Calculations on ScSb3Se4TeS (Pm) with r²SCAN0 yield a calculated min. direct gap of 1.727 eV.
With PBEsol, we obtain for Hg2 Mg1 Te4 Zn1 (I$\bar{4}$2m) a calculated min. direct gap of 0.352 eV.
With HSE06, we obtain for Ag2 Ca1 Ge1 S3 Se1 (P2$_1$) a calculated min. direct gap of 2.354 eV.
With SCAN+rVV10, we obtain for Ga2Ti2O7 (C2/m) a calculated min. direct gap of 3.598 eV.
With SCAN+rVV10, we obtain for S1 Se3 Sn2 (Pmn2$_1$) a calculated min. direct gap of 0.892 eV.
With HSE06, we obtain for O6 Pt1 Sr2 Ti1 (I4/m) a calculated min. direct gap of 2.626 eV.
Calculations on Cl5 K1 Na4 (Immm) with vdW-DF-cx yield a calculated min. direct gap of 5.118 eV.
With HSE06, we obtain for Mo2 Se3 Te5 W2 (Cm) (at 8 GPa) a calculated min. direct gap of 1.328 eV.
With HSE06, we obtain for Cs1 Na2 P1 (R3m) (on the lattice of CsNa2As) a calculated min. direct gap of 0.617 eV.
Calculations on C5FeSe5 (C2/c) (+2% biaxial strain in the (100) plane) with rev-vdW-DF2 yield a calculated min. direct gap of 1.644 eV.
Calculations on KBaP (F-43m) (+2.4% biaxial strain in the (110) plane) with DD-r²SCANH yield a calculated min. direct gap of 2.260 eV.
With r²SCAN, we obtain for Ca1 Ga2 Te4 (Cccm) a calculated min. direct gap of 0.807 eV.